Relaxed structures from a DFT study of a Si vacancy near the interface of SiO2 on Si0.75Ge0.25(001) strained to Si

They can include metastable forms and reference structures, such as a clean host or a free molecule. Learned potentials proposed many of the starting structures, and made any amorphous part.

A periodic cell (Ge20H6O69Si112, charge -1, net moment 1 μB), relaxed in r2SCAN:
207
Lattice="10.8886 0 0 0 10.8886 0 0.5327 0.1803 30.2467" pbc="T T T"
O 2.827 8.198 0.132
O 8.341 2.71 0.226
Si 4.416 4.116 0.626
Si 1.67 7.103 0.581
Si 3.948 9.318 0.617
Si 1.295 1.281 0.695
Si 7.264 1.567 0.745
Si 7.467 7.38 0.745
Si 9.16 9.102 0.736
Si 9.453 3.779 0.825
Si 2.826 5.418 1.831
Si 5.595 8.206 1.927
Si 2.842 0.044 1.953
Si 5.701 2.774 2.038
Si 8.336 5.527 1.953
Si 0.114 8.206 1.954
Si 8.308 10.854 2.077
Si 0.059 2.608 2.163
Si 4.219 6.78 3.246
Si 4.231 1.409 3.307
Si 1.514 4.075 3.301
Si 1.487 9.562 3.331
Si 7.015 4.156 3.386
Si 9.717 6.809 3.359
Si 6.867 9.557 3.389
Si 9.627 1.282 3.507
Si 2.888 8.181 4.641
Si 2.894 2.768 4.69
Ge 0.158 5.418 4.744
Ge 5.553 5.457 4.733
Si 8.315 8.195 4.687
Ge 5.526 0.031 4.77
Si 8.329 2.763 4.769
Ge 0.145 10.832 4.832
Ge 1.542 1.413 6.14
Si 4.205 4.087 6.139
Ge 1.551 6.844 6.115
Ge 6.968 6.856 6.13
Si 4.175 9.512 6.126
Ge 6.946 1.416 6.161
Si 9.681 4.071 6.166
Si 9.627 9.481 6.17
Si 0.151 2.748 7.548
Si 5.564 2.768 7.532
Si 8.328 5.447 7.508
Si 2.886 5.459 7.524
Si 5.57 8.212 7.515
Si 11.018 8.162 7.518
Si 2.866 10.886 7.518
Si 8.312 10.889 7.525
Si 4.207 1.394 8.863
Si 9.662 1.375 8.884
Si 1.528 4.103 8.895
Si 6.968 4.099 8.873
Si 4.225 6.844 8.884
Si 9.673 6.805 8.883
Si 1.496 9.526 8.867
Si 6.944 9.548 8.892
Si 8.33 2.759 10.245
Si 2.875 8.215 10.248
Si 8.317 8.17 10.23
Si 2.897 2.759 10.255
Ge 11.034 5.444 10.3
Ge 5.594 5.458 10.263
Ge 5.558 10.936 10.266
Ge 11.006 10.864 10.274
Ge 1.538 1.387 11.651
Ge 6.951 1.442 11.683
Si 4.238 4.094 11.669
Si 9.658 4.072 11.678
Ge 6.982 6.829 11.695
Ge 1.541 6.865 11.707
Si 9.626 9.487 11.651
Si 4.201 9.564 11.653
Si 11.037 2.728 13.025
Si 5.611 8.282 13.005
Si 8.227 10.812 12.987
Si 5.598 2.831 13.117
Si 2.949 5.467 13.061
Si 8.377 5.456 13.09
Si 10.953 8.16 13.079
Si 2.897 10.925 13.072
Si 9.615 1.292 14.242
Si 4.257 1.424 14.449
Si 1.546 4.097 14.359
Si 4.308 6.923 14.375
Si 1.47 9.555 14.358
Si 7.001 4.171 14.519
Si 9.539 6.909 14.501
Si 7.061 9.393 14.452
Si 8.332 2.601 15.706
Si 2.787 8.152 15.694
Si 10.849 10.78 15.662
Si 2.997 2.898 15.82
Ge 10.998 5.408 15.774
Ge 5.591 10.834 15.792
Ge 5.848 5.843 15.902
O 9.902 9.557 16.287
Si 10.079 3.52 16.934
O 2.16 2.057 16.994
Si 7.201 1.085 17.137
Si 4.155 4.611 17.078
Si 1.716 6.572 17.086
Si 3.983 9.579 17.067
Si 0.585 1.613 17.187
Si 8.79 9.276 17.442
O 2.922 5.572 17.62
Ge 7.143 7.407 17.578
H 3.054 10.516 17.764
O 8.124 10.746 17.754
H 9.714 3.821 18.338
O 6.71 2.011 18.401
O 4.898 3.956 18.38
O 0.997 7.265 18.39
Si 5.344 8.556 18.638
O 11.176 1.058 18.696
O 9.684 8.82 18.749
Si 6.244 3.399 19.081
O 7.445 4.497 19.099
O 9.634 6.219 19.3
Si 10.567 7.556 19.276
Si 8.003 6.009 19.404
O 5.871 9.862 19.508
O 4.709 7.523 19.766
Si 10.922 1.134 20.279
O 5.828 3.079 20.602
O 9.337 1.091 20.69
O 0.683 2.509 20.816
O 11.072 8.013 20.754
O 0.707 10.687 20.936
O 7.747 6.288 21.006
Si 5.619 10.373 21.017
O 4.637 0.759 21.108
O 3.247 2.947 21.232
Si 4.533 7.631 21.372
Si 4.705 2.33 21.48
O 1.553 4.908 21.613
Si 10.951 9.37 21.631
O 7.042 10.824 21.618
Si 1.747 3.283 21.742
O 3.008 7.22 21.723
Si 8.607 0.199 21.84
O 4.913 9.148 21.828
O 9.375 9.663 21.91
O 5.487 6.616 22.188
Si 6.993 6.087 22.418
Si 2.294 6.017 22.532
O 6.999 4.529 22.886
O 5.19 2.536 23.014
O 0.813 9.139 23.042
O 1.467 2.759 23.247
O 8.75 0.965 23.255
O 3.446 5.2 23.33
O 7.641 6.96 23.625
O 1.306 6.632 23.651
Si 6.202 3.49 23.844
H 1.917 3.176 23.988
Si 0.649 8.009 24.18
O 9.989 7.716 24.444
Si 8.102 1.194 24.708
O 7.199 2.539 24.686
O 5.339 4.367 24.9
Si 3.91 5.108 24.863
Si 8.561 7.202 24.93
O 7.208 10.778 25.124
O 2.747 4.196 25.538
O 4.031 6.575 25.525
O 1.32 8.515 25.546
O 9.329 1.428 25.736
O 8.719 5.796 25.738
O 7.965 8.35 25.919
O 5.447 8.822 25.923
H 2.776 10.542 25.987
Si 6.892 9.546 26.138
O 0.759 2.689 26.381
Si 4.545 7.656 26.62
Si 2.124 9.399 26.634
Si 2.036 3.566 26.84
Si 10.158 2.229 26.861
O 9.356 3.601 27.209
Si 8.971 5.181 27.214
O 3.259 8.403 27.266
O 3.116 2.617 27.572
O 5.29 4.152 27.64
O 6.928 10.188 27.632
O 5.406 6.828 27.725
O 1.634 4.79 27.806
O 1.1 9.959 27.758
O 10.186 6.029 27.906
O 5.373 1.45 27.955
O 10.354 1.186 28.091
O 7.606 5.356 28.054
Si 4.571 2.822 28.244
Si 6.022 5.447 28.314
Si 6.162 0.24 28.705
Si 0.585 5.543 28.774
Si 11.035 10.768 28.786
O 9.929 9.748 29.398
O 1.384 6.752 29.489
O 5.113 10.202 29.52
H 7.719 7.33 29.554
O 7.233 0.948 29.679
O 4.43 3.121 29.83
O 10.924 4.468 29.836
O 5.76 5.378 29.917
H 2.346 2.414 29.957
O 0.982 0.346 30.082

A periodic cell (Ge20H6O69Si112, charge -2), relaxed in r2SCAN:
207
Lattice="10.8886 0 0 0 10.8886 0 0.5327 0.1803 30.2467" pbc="T T T"
O 2.846 8.218 0.143
O 8.348 2.737 0.235
Si 4.419 4.108 0.647
Si 1.691 7.127 0.6
Si 3.965 9.338 0.63
Si 1.315 1.27 0.693
Si 7.48 7.391 0.747
Si 9.179 9.104 0.737
Si 7.279 1.587 0.757
Si 9.462 3.792 0.852
Si 2.828 5.421 1.83
Si 5.607 8.215 1.926
Si 2.86 0.057 1.968
Si 8.338 5.54 1.962
Si 0.127 8.217 1.965
Si 5.709 2.775 2.052
Si 8.321 10.862 2.067
Si 0.068 2.598 2.158
Si 4.222 6.787 3.235
Si 4.243 1.417 3.318
Si 1.515 4.077 3.291
Si 1.494 9.574 3.333
Si 7.016 4.168 3.386
Si 9.724 6.82 3.36
Si 6.877 9.571 3.38
Si 9.629 1.284 3.503
Si 2.892 8.184 4.631
Si 2.895 2.78 4.681
Ge 0.159 5.418 4.736
Ge 5.546 5.464 4.721
Si 8.323 8.212 4.677
Ge 5.535 0.033 4.769
Si 8.329 2.769 4.756
Ge 0.142 10.837 4.822
Ge 1.535 1.421 6.112
Si 4.198 4.098 6.13
Ge 1.551 6.848 6.101
Ge 6.964 6.869 6.095
Si 4.178 9.511 6.113
Ge 6.947 1.429 6.153
Si 9.675 4.076 6.151
Si 9.627 9.497 6.167
Si 0.144 2.746 7.519
Si 5.555 2.777 7.516
Si 2.879 5.465 7.514
Si 8.313 5.464 7.468
Si 5.575 8.207 7.491
Si 11.019 8.171 7.501
Si 2.856 10.893 7.479
Si 8.308 10.905 7.519
Si 4.186 1.391 8.822
Si 6.952 4.133 8.837
Si 9.652 6.816 8.838
Si 1.503 9.537 8.841
Si 9.655 1.396 8.873
Si 1.511 4.094 8.863
Si 4.231 6.848 8.863
Si 6.94 9.546 8.864
Si 2.882 2.751 10.22
Si 8.312 2.809 10.201
Ge 10.995 5.439 10.229
Si 2.895 8.231 10.214
Si 8.314 8.177 10.205
Ge 5.52 10.909 10.207
Ge 11.003 10.867 10.241
Ge 5.576 5.457 10.261
Ge 6.883 1.481 11.55
Ge 1.529 1.382 11.623
Si 4.208 4.071 11.649
Ge 1.55 6.827 11.58
Si 9.641 9.482 11.624
Si 9.618 4.124 11.661
Ge 6.96 6.865 11.676
Si 4.198 9.568 11.665
Si 8.209 10.913 12.81
Si 11.015 2.758 12.945
Si 2.911 5.471 12.993
Si 11.053 8.13 12.982
Si 5.559 8.236 13.037
Si 5.553 2.777 13.075
Si 8.271 5.456 13.093
Si 2.866 10.916 13.072
Si 9.574 1.346 14.117
Si 1.525 4.083 14.288
Si 6.944 9.661 14.311
Si 4.264 6.813 14.384
Si 9.681 6.836 14.393
Si 1.519 9.483 14.371
Si 4.191 1.414 14.471
Si 6.838 4.17 14.481
Si 10.546 10.501 15.351
Ge 8.806 8.763 15.519
Si 8.277 2.647 15.568
Ge 11.022 5.371 15.717
Si 2.888 2.879 15.806
Si 2.906 8.154 15.78
Ge 5.803 5.826 15.939
Ge 5.543 10.887 15.862
O 10.909 0.264 16.816
O 1.986 1.996 16.892
Si 9.948 3.575 16.875
Si 4.022 4.604 17.004
Si 1.653 6.607 17.047
Si 7.169 1.254 17.1
Si 4.514 9.173 17.224
Si 0.45 1.73 17.366
O 2.789 5.557 17.604
O 8.11 10.965 17.74
Si 8.186 9.301 17.783
H 9.442 4.006 18.199
H 3.679 9.958 18.195
O 6.712 2.26 18.311
O 4.674 3.928 18.349
O 0.765 7.268 18.259
O 9.59 9.019 18.642
Si 6.202 8.264 18.835
O 11.22 1.554 18.965
Si 6.086 3.569 19.034
O 9.232 6.467 19.05
O 7.124 4.813 19.062
Si 10.337 7.658 19.118
Si 7.642 6.318 19.505
O 4.963 7.501 19.822
O 6.262 9.693 19.777
Si 10.823 1.202 20.462
O 5.724 3.164 20.558
O 10.894 7.982 20.623
O 9.217 1.089 20.784
O 0.566 10.642 20.868
O 4.72 0.735 20.978
Si 5.673 10.324 21.126
O 7.814 6.268 21.16
O 0.532 2.415 21.329
O 3.176 2.792 21.293
Si 4.697 2.288 21.433
Si 4.597 7.62 21.376
Si 10.821 9.309 21.539
O 3.066 7.116 21.64
O 1.572 4.819 21.759
O 4.82 9.161 21.888
O 9.259 9.603 21.896
Si 8.553 0.171 21.956
Si 1.765 3.202 21.979
O 6.96 10.879 21.957
O 5.525 6.682 22.332
Si 2.369 5.983 22.548
Si 7.01 6.097 22.534
O 0.733 9.064 22.923
O 5.224 2.478 22.965
O 6.981 4.532 22.981
O 8.905 0.876 23.374
O 3.529 5.186 23.362
O 1.692 2.755 23.53
O 1.427 6.66 23.677
O 7.679 6.952 23.748
Si 6.198 3.417 23.847
Si 0.697 8.019 24.141
H 2.141 3.279 24.199
O 10.077 7.659 24.542
O 7.222 2.47 24.667
Si 8.162 1.161 24.765
Si 3.969 5.087 24.896
O 5.316 4.212 24.958
Si 8.632 7.182 25.017
O 7.281 10.746 25.196
O 1.41 8.662 25.432
O 4.166 6.548 25.544
O 2.746 4.28 25.603
O 9.341 1.451 25.836
O 8.763 5.762 25.807
O 8.052 8.33 26.022
O 5.518 8.811 25.976
H 2.89 10.607 26.081
Si 6.966 9.521 26.204
O 0.776 2.729 26.453
Si 4.598 7.649 26.644
Si 2.185 9.437 26.612
Si 10.188 2.245 26.941
Si 2.061 3.599 26.89
O 3.275 8.38 27.232
O 9.379 3.601 27.327
Si 9.001 5.179 27.29
O 3.159 2.633 27.573
O 5.334 4.17 27.678
O 1.125 9.946 27.735
O 6.972 10.174 27.695
O 5.427 6.846 27.796
O 1.683 4.801 27.889
O 5.411 1.461 27.952
O 10.217 6.043 27.957
O 7.637 5.378 28.125
O 10.414 1.191 28.157
Si 4.609 2.832 28.251
Si 6.05 5.463 28.366
Si 6.185 0.253 28.722
Si 0.616 5.566 28.823
Si 11.087 10.742 28.795
O 9.97 9.729 29.398
O 1.4 6.796 29.51
O 5.115 10.236 29.535
H 7.731 7.354 29.556
O 7.247 0.973 29.693
O 4.45 3.115 29.84
H 2.344 2.401 29.94
O 10.958 4.499 29.893
O 5.778 5.38 29.966
O 1.053 0.285 30.093

A periodic cell (Ge20H6O69Si112), relaxed in r2SCAN:
207
Lattice="10.8886 0 0 0 10.8886 0 0.5327 0.1803 30.2467" pbc="T T T"
O 2.83 8.194 0.132
O 8.344 2.708 0.225
Si 4.416 4.112 0.619
Si 1.671 7.099 0.573
Si 3.95 9.315 0.611
Si 1.295 1.275 0.688
Si 7.267 1.564 0.738
Si 7.467 7.374 0.736
Si 9.159 9.097 0.727
Si 9.457 3.776 0.818
Si 2.828 5.415 1.825
Si 2.844 0.041 1.947
Si 8.337 5.523 1.945
Si 0.114 8.204 1.945
Si 5.597 8.201 1.919
Si 5.703 2.771 2.03
Si 8.311 10.85 2.069
Si 0.064 2.606 2.157
Si 4.221 6.776 3.237
Si 4.234 1.405 3.297
Si 1.517 4.072 3.293
Si 9.717 6.806 3.348
Si 1.488 9.558 3.322
Si 7.018 4.152 3.377
Si 6.87 9.552 3.379
Si 9.631 1.277 3.498
Si 2.89 8.177 4.63
Si 2.897 2.765 4.68
Ge 0.158 5.415 4.731
Ge 5.554 5.452 4.723
Si 8.318 8.191 4.68
Si 8.331 2.758 4.757
Ge 0.146 10.828 4.822
Ge 5.529 10.914 4.757
Ge 1.545 1.408 6.127
Ge 6.948 1.409 6.146
Si 4.207 4.082 6.128
Ge 1.55 6.839 6.1
Ge 6.969 6.849 6.12
Si 4.179 9.508 6.112
Si 9.683 4.067 6.152
Si 9.63 9.479 6.162
Si 0.154 2.747 7.533
Si 5.566 2.758 7.517
Si 8.329 5.439 7.497
Si 2.884 5.454 7.508
Si 0.136 8.159 7.506
Si 5.57 8.207 7.503
Si 2.873 10.883 7.503
Si 8.314 10.888 7.515
Si 4.207 1.39 8.851
Si 9.667 1.379 8.869
Si 1.531 4.098 8.883
Si 6.967 4.086 8.857
Si 4.221 6.838 8.867
Si 9.676 6.8 8.865
Si 1.507 9.524 8.851
Si 6.945 9.543 8.878
Si 2.899 2.754 10.248
Si 8.332 2.755 10.24
Ge 5.58 5.437 10.236
Si 2.879 8.21 10.24
Si 8.319 8.164 10.211
Ge 11.024 10.875 10.246
Ge 11.035 5.442 10.285
Ge 5.56 10.93 10.254
Ge 1.543 1.387 11.648
Ge 6.97 6.808 11.65
Si 9.646 9.495 11.604
Si 4.2 9.568 11.645
Ge 6.94 1.44 11.674
Si 4.236 4.085 11.665
Si 9.668 4.071 11.669
Ge 1.55 6.847 11.693
Si 11.039 2.73 13.025
Si 5.596 8.234 12.975
Si 10.98 8.197 13.044
Si 8.273 10.823 12.952
Si 5.598 2.827 13.121
Si 8.336 5.437 13.066
Si 2.95 5.46 13.066
Si 2.897 10.92 13.075
Si 9.624 1.298 14.246
Si 4.273 1.402 14.443
Si 1.531 4.107 14.362
Si 4.306 6.907 14.388
Si 9.552 6.912 14.396
Si 7.072 9.385 14.351
Si 1.472 9.562 14.374
Si 6.988 4.166 14.535
Si 8.333 2.6 15.707
Si 2.791 8.151 15.696
Si 10.834 10.776 15.673
Si 2.998 2.89 15.841
Ge 10.964 5.442 15.803
Ge 5.642 10.79 15.804
Ge 5.846 5.841 15.926
O 9.856 9.555 16.269
Si 10.069 3.523 16.945
O 2.151 2.043 16.995
Si 4.151 4.608 17.101
Si 1.714 6.592 17.105
Si 4 9.565 17.067
Si 7.223 1.087 17.155
Si 0.577 1.606 17.203
Si 8.8 9.286 17.484
O 2.903 5.563 17.613
Ge 7.144 7.413 17.613
H 3.095 10.553 17.721
O 8.144 10.761 17.79
H 9.698 3.82 18.348
O 6.691 2.025 18.383
O 4.889 3.969 18.406
O 1.009 7.278 18.41
O 11.166 1.052 18.704
Si 5.338 8.556 18.664
O 9.713 8.832 18.764
Si 6.241 3.405 19.097
O 7.446 4.501 19.094
O 9.642 6.227 19.302
Si 10.581 7.561 19.307
Si 8.014 6.005 19.423
O 5.857 9.871 19.511
O 4.699 7.521 19.775
Si 10.931 1.135 20.297
O 5.844 3.068 20.613
O 9.347 1.097 20.702
O 0.704 2.512 20.804
O 11.079 8.014 20.78
O 0.718 10.686 20.944
O 7.752 6.287 21.014
Si 5.621 10.375 21.032
O 4.641 0.759 21.124
O 3.262 2.957 21.231
Si 4.531 7.628 21.389
Si 4.712 2.331 21.498
O 1.557 4.912 21.613
O 7.054 10.82 21.608
Si 1.76 3.288 21.745
O 3.006 7.224 21.734
Si 10.963 9.377 21.657
O 4.923 9.144 21.835
Si 8.613 0.205 21.854
O 9.387 9.672 21.924
O 5.491 6.605 22.184
Si 6.996 6.082 22.432
Si 2.293 6.017 22.543
O 7.007 4.524 22.89
O 5.197 2.539 23.028
O 0.827 9.145 23.063
O 1.476 2.75 23.242
O 8.743 0.977 23.263
O 3.447 5.201 23.334
O 7.639 6.963 23.63
O 1.302 6.63 23.657
Si 6.208 3.493 23.859
H 1.917 3.162 23.992
Si 0.649 8.006 24.196
O 9.986 7.721 24.437
Si 8.099 1.194 24.721
O 7.201 2.542 24.705
O 5.346 4.38 24.903
Si 3.91 5.109 24.87
Si 8.563 7.203 24.936
O 7.206 10.776 25.123
O 2.752 4.185 25.536
O 4.021 6.576 25.531
O 1.313 8.499 25.567
O 9.329 1.419 25.746
O 8.723 5.794 25.737
O 7.967 8.349 25.923
O 5.447 8.818 25.92
H 2.768 10.536 25.976
Si 6.891 9.543 26.138
O 0.759 2.684 26.376
Si 4.544 7.656 26.623
Si 2.125 9.397 26.64
Si 2.035 3.56 26.838
Si 10.16 2.227 26.864
O 9.359 3.599 27.211
Si 8.972 5.178 27.214
O 3.265 8.409 27.275
O 3.112 2.611 27.575
O 5.285 4.15 27.64
O 6.928 10.185 27.631
O 5.407 6.827 27.726
O 1.634 4.787 27.799
O 1.108 9.964 27.767
O 10.183 6.027 27.91
O 5.375 1.449 27.954
O 10.36 1.19 28.1
O 7.605 5.351 28.052
Si 4.568 2.818 28.242
Si 6.021 5.444 28.31
Si 6.163 0.238 28.701
Si 0.587 5.54 28.768
Si 11.034 10.766 28.788
O 9.925 9.742 29.392
O 1.388 6.749 29.485
H 7.718 7.322 29.547
O 5.115 10.202 29.52
O 7.234 0.944 29.678
O 4.427 3.116 29.831
O 10.934 4.467 29.838
H 2.341 2.4 29.942
O 5.761 5.375 29.916
O 0.969 0.334 30.099

A periodic cell (Ge20H6O69Si112, charge -2), relaxed in r2SCAN:
207
Lattice="10.8886 0 0 0 10.8886 0 0.5327 0.1803 30.2467" pbc="T T T"
O 2.829 8.202 0.125
O 8.344 2.713 0.22
Si 4.418 4.118 0.637
Si 1.674 7.11 0.594
Si 3.949 9.319 0.629
Si 1.304 1.289 0.707
Si 9.163 9.107 0.748
Si 7.269 1.573 0.757
Si 9.452 3.777 0.84
Si 7.475 7.387 0.763
Si 2.829 5.42 1.837
Si 5.594 8.21 1.932
Si 2.845 0.045 1.961
Si 5.705 2.78 2.046
Si 8.343 5.528 1.963
Si 0.115 8.213 1.961
Si 8.307 10.855 2.086
Si 0.058 2.604 2.17
Si 4.232 1.416 3.312
Si 1.518 4.072 3.303
Si 4.218 6.787 3.253
Si 1.491 9.563 3.34
Si 7.023 4.159 3.394
Si 9.72 6.816 3.367
Si 6.866 9.557 3.396
Si 9.622 1.285 3.518
Si 2.889 8.182 4.645
Si 2.895 2.772 4.692
Ge 0.156 5.414 4.745
Ge 5.55 5.459 4.736
Si 8.315 8.198 4.686
Ge 5.523 0.031 4.774
Si 8.327 2.768 4.774
Ge 0.143 10.832 4.836
Ge 1.542 1.416 6.144
Si 4.202 4.09 6.144
Ge 1.55 6.843 6.118
Ge 6.964 6.864 6.132
Si 4.172 9.512 6.132
Ge 6.944 1.42 6.167
Si 9.679 4.072 6.174
Si 9.625 9.477 6.173
Si 5.559 2.77 7.535
Si 2.888 5.46 7.529
Si 8.324 5.451 7.509
Si 5.564 8.216 7.518
Si 11.013 8.158 7.518
Si 2.861 10.885 7.523
Si 8.311 10.888 7.524
Si 0.147 2.748 7.552
Si 4.205 1.392 8.866
Si 9.658 1.373 8.884
Si 1.529 4.103 8.895
Si 6.969 4.102 8.869
Si 4.225 6.845 8.895
Si 9.668 6.804 8.888
Si 1.488 9.521 8.871
Si 6.946 9.547 8.893
Si 8.33 2.764 10.238
Si 8.314 8.169 10.238
Si 2.895 2.757 10.257
Ge 11.03 5.441 10.3
Ge 5.603 5.462 10.272
Si 2.866 8.213 10.257
Ge 5.559 10.935 10.269
Ge 10.992 10.852 10.281
Ge 1.534 1.379 11.646
Ge 6.95 1.452 11.682
Si 4.235 4.098 11.666
Si 9.651 4.073 11.68
Ge 6.993 6.83 11.717
Ge 1.518 6.875 11.713
Si 9.614 9.48 11.673
Si 4.202 9.558 11.655
Si 11.039 2.726 13.018
Si 2.947 5.477 13.049
Si 5.621 8.298 13.016
Si 8.206 10.818 12.995
Si 5.588 2.832 13.117
Si 8.406 5.466 13.11
Si 10.913 8.131 13.109
Si 2.892 10.919 13.069
Si 9.612 1.295 14.236
Si 1.568 4.087 14.342
Si 1.46 9.543 14.346
Si 4.307 6.929 14.365
Si 4.245 1.422 14.451
Si 7.005 4.17 14.507
Si 7.054 9.415 14.482
Si 9.499 6.911 14.591
Si 10.856 10.785 15.648
Si 8.329 2.602 15.706
Ge 11.015 5.382 15.744
Si 2.781 8.148 15.69
Si 3 2.896 15.81
Ge 5.568 10.852 15.795
Ge 5.845 5.84 15.885
O 9.915 9.57 16.29
Si 10.083 3.517 16.927
O 2.158 2.068 16.994
Si 7.194 1.086 17.132
Si 4.157 4.608 17.064
Si 1.713 6.553 17.069
Si 3.973 9.575 17.066
Si 0.584 1.616 17.175
Si 8.777 9.274 17.412
O 2.93 5.571 17.62
Ge 7.147 7.398 17.55
O 8.113 10.742 17.746
H 3.038 10.494 17.783
H 9.723 3.823 18.333
O 6.718 2.006 18.411
O 4.9 3.95 18.369
O 0.988 7.251 18.374
Si 5.348 8.547 18.621
O 11.182 1.059 18.691
O 9.667 8.811 18.729
Si 6.243 3.397 19.075
O 7.443 4.495 19.109
O 9.629 6.215 19.303
Si 10.558 7.553 19.252
Si 7.996 6.014 19.397
O 5.874 9.853 19.502
O 4.717 7.517 19.761
Si 10.919 1.135 20.267
O 5.817 3.083 20.599
O 9.334 1.091 20.684
O 11.069 8.017 20.731
O 0.674 2.508 20.82
O 0.703 10.69 20.931
O 7.747 6.29 21.008
Si 5.619 10.368 21.004
O 4.636 0.754 21.1
O 3.239 2.935 21.243
Si 4.537 7.629 21.364
Si 4.702 2.324 21.475
O 1.553 4.907 21.608
Si 10.947 9.368 21.612
O 7.039 10.824 21.613
Si 1.74 3.281 21.743
O 3.01 7.219 21.719
Si 8.604 0.197 21.831
O 4.913 9.147 21.823
O 9.372 9.661 21.899
O 5.485 6.616 22.191
Si 6.992 6.086 22.416
Si 2.294 6.017 22.526
O 6.995 4.527 22.885
O 5.191 2.527 23.01
O 0.809 9.136 23.025
O 8.747 0.959 23.25
O 1.452 2.768 23.252
O 3.44 5.2 23.33
O 1.3 6.631 23.641
O 7.637 6.954 23.631
Si 6.199 3.485 23.838
H 1.903 3.189 23.99
Si 0.646 8.011 24.168
O 9.986 7.725 24.437
Si 8.106 1.195 24.705
O 7.199 2.536 24.681
O 5.333 4.358 24.895
Si 3.91 5.111 24.863
Si 8.561 7.203 24.932
O 7.217 10.78 25.132
O 2.744 4.21 25.545
O 4.044 6.58 25.516
O 1.322 8.52 25.529
O 9.339 1.44 25.723
O 8.731 5.8 25.739
O 7.966 8.351 25.922
O 5.45 8.828 25.932
H 2.777 10.542 25.984
Si 6.897 9.55 26.149
O 0.764 2.697 26.385
Si 4.547 7.657 26.621
Si 2.12 9.399 26.629
Si 10.161 2.234 26.86
Si 2.04 3.573 26.85
O 9.356 3.604 27.207
Si 8.978 5.186 27.219
O 3.253 8.399 27.257
O 3.125 2.622 27.57
O 5.299 4.153 27.639
O 6.933 10.192 27.64
O 5.404 6.827 27.725
O 1.091 9.958 27.745
O 1.638 4.792 27.819
O 10.194 6.029 27.908
O 5.377 1.45 27.957
O 7.609 5.365 28.049
O 10.352 1.184 28.082
Si 4.579 2.824 28.249
Si 6.025 5.448 28.32
Si 6.165 0.243 28.719
Si 0.588 5.545 28.791
Si 11.041 10.772 28.787
O 9.938 9.759 29.407
O 1.388 6.755 29.498
O 5.115 10.204 29.526
H 7.725 7.327 29.573
O 7.234 0.957 29.685
O 4.438 3.126 29.831
O 10.92 4.47 29.844
O 5.764 5.378 29.919
H 2.356 2.437 29.983
O 1.011 0.363 30.058
